With DD-r2SCAN, we obtain for the F(O)-V(O) associate in baddeleyite (zirconium dioxide) (ground-state structure at each charge state q) (remark: not checked against measurements) a lowest principal value of the elastic dipole (positive if it expands the crystal) (charge +1, Fermi level at the valence band top) of -4.6 eV, a middle principal value of the elastic dipole (positive if it expands the crystal) (charge +1, Fermi level at the valence band top) of 0.1 eV and a highest principal value of the elastic dipole (positive if it expands the crystal) (charge +1, Fermi level at the valence band top) of 2.4 eV.
Calculations on Mo(i) in wurtzite gallium nitride with r2SCAN with HSE06 band edges (remark: a lower state may be missing; a further charge may be stable) yield a highest stable charge of 4 e and a lowest stable charge of 0.00 e.
With ωB97M-V//ωB97X-D3(BJ), we obtain for the gas-phase dissociation Ti(NH2)3(NMe2) → Ti(NH2)3 + NMe2 (remark: not checked against measurements) a bond dissociation energy at 0 K of 3.04 eV.
With r2SCAN, we obtain for an O atom (bonded to 3 Ga; 3.26 Å from the defect) at an O vacancy holding one H (charge -1; as H on metal; the missing O was bonded to 3 Ga; nearest metals Ga at 1.5 Å, Ga at 1.6 Å, Ga at 2.1 Å, Ga at 2.7 Å and Ga at 3.4 Å) in amorphous 1:4:1 indium-gallium-zinc oxide (remark: not checked against measurements; a learned potential made the glass; metals trap two of the electrons, and in HSE06 such forms are almost never as stable as charge +1; without the cell's charged background, about 0.2 eV higher per unit of positive charge; with the core hole its sign may differ) an initial-state O 1s binding-energy shift (relative to its element's mean in the defect-free film) of 0.05 eV and an initial-state O 1s binding-energy shift (relative to the same atom without the defect) of 0.00 eV.
Calculations on the sublimation 1/3 Cu3(C5ClF6N2)3(s) → CuC5ClF6N2(g) (C5ClF6N2 has SMILES FC(F)(F)c1n[n-]c(C(F)(F)F)c1Cl) (disordered molecular crystal modeled as ordered, space group P-1, 2 formula units in the primitive cell) with r2SCAN+rVV10//rev-vdW-DF2 (remark: the same calculation in rev-vdW-DF2 missed its lab check on differences between like compounds) yield a static sublimation energy (no vibrations) of 331.7 kJ/mol and a sublimation enthalpy at 298 K (estimated as the static energy minus 2RT) of 326.7 kJ/mol.
Calculations on a C atom (bonded to O and 2 C, and to Mo of the surface; C-O 1.41 Å, C-C 1.47 to 1.51 Å, C-surface Mo 2.22 Å) of intact adsorbed hexafluoroacetylacetone (enol) on clean Mo(110) surface (areal coverage of 0.89 per square nanometer) with r2SCAN on r2SCAN+rVV10 geometries yield a Bader charge of C (ground state) of 0.36 e, a Bader charge of C (with the core hole, counting its charge) of -0.59 e and an adsorbate's gain of Bader electrons with the core hole (which overstates the charge transfer) of 0.79.
With r2SCAN ΔSCF on HSE06 geometries, we obtain for an O atom (bonded to 2 Si at 1.60 to 1.63 Å with an angle of 135°; 3.4 Å from the defect's centre; 1.6 Å into the amorphous SiO2 from the interface) at a Ge dangling bond (backed by two Si and one Ge) (charge 0; spin moment 1 μB; 0.5 Å into the Si0.5Ge0.5 from the interface) in a stack of SiO2/Si0.5Ge0.5(001) stack (unstrained substrate) (remark: atoms' shifts narrowly missed their lab check; one small model of the interface; the alloy is an ordered stand-in; the mean of any spin-split line) a core-level O 1s binding-energy shift (relative to the mean line inside the amorphous SiO2 without the defect) of -0.83 eV.
With TASK, we obtain for interstitial H near the interface of pseudomorphic Al0.25Ga0.75N on GaN(0001) (5.0 Å into the Al0.25Ga0.75N from interface 1, the Ga face, (0001), of GaN against Al0.25Ga0.75N, bonded to 1 N at charge +1, bonded to 1 Al + 2 Ga at charge -1) (remark: one site in one model; one charge is only metastable; the same calculation in HSE06 missed its lab check) a transition level above valence band of GaN (+1/0) of 3.26 eV.
Calculations on a C atom (in C4H9AlO; bonded to 2 H and Al) of the adsorbed product of the step O-AlMe(OiPr)* + H → O-Al(OiPr)(CH2)* + H2 (earlier: AlMe2(OiPr) monomer binds at O-H and loses Me as CH4) on OH-terminated α-cristobalite SiO2(101) bearing 4.9 single Si–OH groups per square nanometer (areal coverage of 0.61 per square nanometer) with r2SCAN ΔSCF on r2SCAN+rVV10 geometries (remark: not checked against measurements; the product may have lower forms; about the mean of a spin-split line) yield a core-level C 1s binding-energy shift (relative to C bonded to 3 H and Al in gaseous AlMe2(OiPr)) of 0.45 eV, an initial-state part of the C 1s shift (relative to C bonded to 3 H and Al in gaseous AlMe2(OiPr)) of 0.69 eV and a final-state (screening) part of the C 1s shift (relative to C bonded to 3 H and Al in gaseous AlMe2(OiPr)) of -0.24 eV.
Calculations on the gas-phase electron-impact dissociative ionization Zn(O2CH) + e⁻ → Zn⁺ + O2CH + 2e⁻ with r2SCAN-D4//ωB97X-D3(BJ) (remark: not checked against measurements) yield a thermochemical threshold energy at 0 K of 11.53 eV.
Calculations on Ta(Hf) in 1T-hafnium disulfide (using elemental reference phases for the atomic chemical potentials) with rev-vdW-DF2 with HSE06 band edges (remark: not checked against measurements) yield a formation energy with Fermi level in mid gap of 1.75 eV and a most stable charge with Fermi level in mid gap of 1 e.
With PBEsol, we obtain for Co(Si) in fluorite-type cobalt disilicide (remark: not checked against measurements) an isotropic principal value of the elastic dipole (positive if it expands the crystal) of -1.0 eV.
Calculations on NHN adsorbed on Ru(0001) with rev-vdW-DF2 yield a shortest bond from adsorbate N to surface Ru of 2.00 Å, a N-N bond length within the adsorbate of 1.33 Å and a N-H bond length within the adsorbate of 1.04 Å.
With r2SCAN+rVV10//rev-vdW-DF2, we obtain for the (310) surface plane of tetragonal copper dialuminide in I4/mcm, no. 140 (outer planes as cut: Al/Al/Al/Al at depths of 0.0/0.1/1.3/1.4 Å, axes: 6.0 × 6.0 × 4.9 Å) (remark: not checked against measurements) a work function of 4.0 eV.
With BEEF-vdW on rev-vdW-DF2 geometries, we obtain for an ordered monolayer of the phosphonic acid C11H23O3P (R-PO(OH)2 → RPO3H* + H*, R = undec-10-enyl, H* on a surface anion) on bare monoclinic HfO2(-111) (remark: not checked against measurements; a small difference, which magnifies errors; at one density or more, a proton has passed between the heads, so the equation gives their average form; at one density or more, protons moved, so the layer isn't quite the equation's product) a reaction energy per added molecule (on going from 2.29 to 4.58 per nm², negative if favourable) of -1.4 eV.
Calculations on C-doped Si (Fd-3m, 9.2×10²⁰ cm⁻³, 1.85 at.% substitutional C) (periodic neutral impurities, r2SCAN lattice of the undoped host, spin-orbit coupling neglected) with HSE06 on r2SCAN geometries (remark: not checked against measurements; other states lie between the host-like edges) yield a calculated gap between the doped cell's filled and empty bands (at the sampled k-points) of 0.931 eV.
Calculations on the reaction [S]* + Mo(NMe2)4 → NMe2* + [S]Mo(NMe2)3* (Mo(NMe2)4 = tetrakis(dimethylamido)molybdenum) at a full inhibitor layer of butanethiol (bound by BuSH → C4H9* + S* + ½ H2; 2.7 per nm²) on clean W(110) surface (1.48 nm² supercell, gas pressure 10 Pa) with transition-state theory on optB88-vdW//r2SCAN+rVV10 (remark: not checked against measurements; from a constrained structure, not a true saddle; the product can fall back, so it assumes a further step that takes 1 s; the top may be a constrained point on the way into the layer; with estimated vibrations) yield a log10 of the net rate per site in s⁻¹, ignoring competing reactions (150 °C) of -5.4, a log10 of the net rate per site in s⁻¹, ignoring competing reactions (250 °C) of -7.8 and a log10 of the net rate per site in s⁻¹, ignoring competing reactions (350 °C) of -9.4.
Calculations on Te_Cu at the (111) extrinsic stacking fault in cubic copper in Fm-3m, no. 225 with r2SCAN (remark: not checked against measurements) yield a segregation energy (on the site nearest the fault plane, negative if bound) of -0.171 eV.
With r2SCAN, we obtain for the Li(Zn)-H(i) associate in monoclinic IGZO in P2/m, no. 10 (Ga and Zn ordered in rows, charge 0, atom: Li with 1 H at 1.82 Å and 5 O at 1.89 to 2.19 Å, part of the defect) a Bader charge of Li (ground state) of 0.86 e.
Calculations on COOH(a) → COH(a) + O(a) on the Ir(211) facet with RPBE//rev-vdW-DF2 (remark: not checked against measurements) yield a reaction energy (each species adsorbed separately) of -0.06 eV.
With r2SCAN, we obtain for an O vacancy with added H and F near the interface of amorphous Al2O3 on amorphous InGaZnO4 (distance from interface 1 into the amorphous InGaZnO4: 1.5 Å) (remark: one site in one model; a nearby site is lower; a lower state of another sort isn't counted; a lower structure may be missing; not checked against measurements) a passivation reaction energy (negative if exothermic) exchanging atoms with H2 molecules and F2 molecules (Fermi level at mid-gap of amorphous InGaZnO4) of -5.46 eV and a passivation reaction energy (negative if exothermic) from HF (Fermi level at mid-gap of amorphous InGaZnO4) of -2.64 eV.
Calculations on the complex of WCl5I with AlClI2 formed when WCl6 and AlI3 exchange ligands in the gas phase (singlet spin state) with ωB97X-D3(BJ) yield a W-Cl distance (bond that the reaction breaks) of 4.40 Å, a W-Cl Mayer bond order (bond that the reaction breaks) of 0.00, a Al-I distance (bond that the reaction breaks) of 4.51 Å, a Al-I Mayer bond order (bond that the reaction breaks) of 0.00, a W-I distance (bond that the reaction forms) of 2.57 Å and a W-I Mayer bond order (bond that the reaction forms) of 1.41.
Calculations on the gas-phase dissociative electron attachment e⁻ + In(vinyl)2 → In(vinyl) + C2H3⁻ with B2GP-PLYP-D3(BJ)//ωB97X-D3(BJ) (remark: not checked against measurements) yield a thermochemical threshold energy at 0 K of 0.75 eV.
Calculations on the tetragonal (P42/nmc) phase of Hf0.5Zr0.5O2 doped with Mg on 3.12% of cation sites, with 1.56% of the O sites vacant for charge compensation (-2% biaxial strain relative to the polar phase's (111) plane, lowest-energy orientation for this phase, one Zr16Hf15MgO63 SQS cell) with LDA (remark: the same calculation in r2SCAN+rVV10 missed its lab check; the tetragonal cell is distorted, and is tetragonal only on average) yield an energy relative to the polar Pca21 film of 5.9 meV per formula unit.
With r2SCAN, we obtain for the As(Si)-Cl(i) associate in silicon-I (ground-state structure at each charge state q) a lowest principal value of the elastic dipole (positive if it expands the crystal) (charge 0) of 4.0 eV, a middle principal value of the elastic dipole (positive if it expands the crystal) (charge 0) of 5.6 eV and a highest principal value of the elastic dipole (positive if it expands the crystal) (charge 0) of 29.7 eV.
Calculations on an O atom (neighbours Ga at 1.87 Å (which has 4 O), Zn at 2.00 Å (4 O), Zn at 2.06 Å (3 O), Zn at 2.08 Å (4 O)) in amorphous gallium-zinc oxide (1:5 Ga:Zn) (defect-free, melt-quenched sample 1) with HSE06 ΔSCF on r2SCAN geometries (remark: not checked against measurements; a learned potential made the glass) yield a core-level O 1s binding-energy shift (relative to its element's mean in the defect-free film) of 0.28 eV.
With PBEsol, we obtain for Ni2Si in Pnma (remark: not checked against measurements) a squared Drude plasma energy (along a) of 18.7 eV², a squared Drude plasma energy (along b) of 20.3 eV² and a squared Drude plasma energy (along c) of 17.2 eV².
With ωB97M-V//r2SCAN+rVV10, we obtain for NbCl5 adsorbed on bare anatase TiO2(101) (coverage 0.86 per nm², reacted: split into NbCl4 (on O and Ti) and Cl (on Ti), 1 Nb-Cl bond opened) (remark: not checked against measurements; other products may be lower) a reactive adsorption energy from the gas (negative if exothermic) of -2.61 eV.
With HSE06 on r2SCAN geometries, we obtain for an O atom (bonded to 1 In and 3 Zn; 3.66 Å from the defect) at an O vacancy (charge 0; the missing O was bonded to 1 In and 3 Zn; nearest metals Zn at 1.4 Å, Zn at 1.8 Å, Zn at 1.9 Å, In at 2.3 Å and Zn at 3.0 Å) in amorphous indium-zinc oxide (1:1 In:Zn) (remark: such values missed their lab check; a learned potential made the glass; the sign means little, as η is near 1) a quadrupole coupling C_Q of ¹⁷O of 3.17 MHz.
Calculations on Cl_O in amorphous In-Ga-Zn-O (In:Ga:Zn = 3:2:1) (O site originally coordinated by two Ga (1.88, 1.89 Å) and two In (2.25, 2.29 Å), Fermi level at the CBM, relative to ½Cl2 and ½O2) with HSE06 (relaxed in HSE06) (remark: a learned potential made the glass; not checked against measurements; one site in one model) yield a formation energy (charge +1) of 2.92 eV and a formation energy (charge -1) of 3.35 eV.
With harmonic transition-state theory on r2SCAN+rVV10//rev-vdW-DF2, we obtain for CH2COH(a) → CHCOH(a) + H(a) on the Ni(111) facet (remark: the same calculation in rev-vdW-DF2 missed its lab check on barriers; the saddle is mainly another motion than the bond's breaking) a log10 of the forward rate constant in s⁻¹ (200 °C) of 10.7, a log10 of the forward rate constant in s⁻¹ (300 °C) of 11.0, a log10 of the forward rate constant in s⁻¹ (400 °C) of 11.3 and a log10 of the backward rate constant in s⁻¹ (300 °C, per site at unit coverages) of 5.0.
With r2SCAN + transition-state theory with r2SCAN vibrations, we obtain for TiSi2 in Fddd (stoichiometric crystal, with a the shortest axis and c the longest) (remark: this method missed its lab check on diffusion in compounds; leaves out a mechanism that could be faster; a lower path may exist) a Arrhenius activation energy at 300 °C of the net-transport (not tracer) diffusivity of Si (along b) of 2.75 eV, a log10 of the net-transport (not tracer) diffusivity of Si in cm²/s at 100 °C (along b) of -37.6, a log10 of the net-transport (not tracer) diffusivity of Si in cm²/s at 300 °C (along b) of -24.6, a log10 of the net-transport (not tracer) diffusivity of Si in cm²/s at 400 °C (along b) of -21.0, a prefactor of the net-transport (not tracer) diffusivity of Si (along b) of 0.4 cm²/s and an activation volume of the net-transport (not tracer) diffusivity of Si (along b) of 0.52 atomic volumes.